First-principles data

Task: estimate the PET-OMat-S (machine-learned potential) result for Ir6Zr2HfSc3 (space group Cmmm, no. 65).
Answer: heat of formation -0.9 eV/atom

Task: estimate the HSE result for KHg4Bi2As (space group P4/mmm) (remark: doubtful: it includes the strain energy of another functional's geometry).
Answer: heat of formation 0.0 eV/atom